DFT results

formula	case	method	remark	solute segregation energy with respect to the most stable solute site in bulk Mo (negative for attraction) [eV]
interstitial H at the 52.2° Σ75 asymmetric GB in bcc Mo with (3 -4 0)/(2 -11 10) planes	site no. 3 of 210 in order of increasing energy from a machine-learning potential, 0.67 solutes per nm²	PBEsol	not checked against measurements	-0.93